We ran PBEsol on Au2Rb5CsGe8 (Pmm2) and found that its volume is 32.6 Å3/atom.
We ran LDA on Ge3Si (R3m) and found that its frequency of the lowest Γ-point optical mode (negative values denote imaginary frequencies) is 66.32 1/cm.
We ran r²SCAN on SnGe (P63mc) and found that its volume is 28.7 Å3/atom.
When Ni2PdCo (C2/m) (+2% uniaxial deformation along [100]) is calculated with PBE, the volume is 12.3 Å3/atom.
When rocksalt magnesium selenide (Fm-3m) is calculated with PBEsol+SOC, the calculated minimum direct band gap is 2.381 eV. As measured, MgSe (zinc blende, F-43m) has a band gap of 4.05 eV (300 K).
We ran revTPSS on ScSi2TaO8 (I-4m2) (remark: doubtful: it includes the strain energy of another functional's geometry) and found that its ΔEf is -2.97 eV per atom.
When Sb4As3I3 (Cm) (+4.5% uniaxial deformation along [001]) is calculated with PBE+D3(BJ), the volume is 30.5 Å3/atom.
We ran PBE on YLa (P-6m2) ((0001) in-plane biaxial strain of +2.4%) and found that its volume is 36.4 Å3/atom.
We ran GFN1-xTB (tight binding) on Ni4CoSi10 (Immm) (+2.4% biaxial strain in (001), no Poisson relaxation) and found that its E_strain is 11.72 meV/atom and its ⟨σ∥⟩ (tension positive) is 4.778 GPa.
When Sn4InAgAu2 (P2/m) is calculated with PET-OMat-S (machine-learned potential), the modulus of rigidity (Hill average) is 6.67 GPa, the VRH Young's modulus is 19.14 GPa, the VRH Poisson's ratio is 0.434, the vL (polycrystal) is 2.564 km/s, the aggregate shear-wave velocity VS is 0.872 km/s and the Debye temperature from elastic constants is 99.91 K.
We ran HSE06 on PtHfS4 (C2/m) and found that its calculated electronic band gap is 1.37 eV.
When B1 zinc selenide is calculated with SevenNet-l3i5 (machine-learned potential), the B0 is 70 GPa. In the lab, ZnSe (zincblende, F-43m) shows a bulk modulus of 62 GPa (ultrasonic).